Simulation summary

crystal & space group & system & theory & mean nearest-neighbour (NN) spacing [Å] & extent of the slab's atomic coordinates along the surface normal [Å] & closest atom–atom distance [Å] \\
\hline
intermetallic TaAl & R-3m & (10-10) slab, 5.1 Å thick & PBE & 2.723 & 4.241 & 2.673 \\
LiNbO3-type lithium tantalate & - & (11-20) slab, 7.7 Å thick & PBEsol & 1.899 & 7.650 & 1.786 \\
Cd$_{2}$PI & P3m1 & (11-20) slab, 10.9 Å thick & PBEsol & 2.567 & 9.267 & 2.421 \\
copper indium aluminum oxide (Cu$_{2}$InAlO$_{4}$) & R-3m & (11-20) slab, 7.7 Å thick & PBEsol & 1.872 & 6.594 & 1.799 \\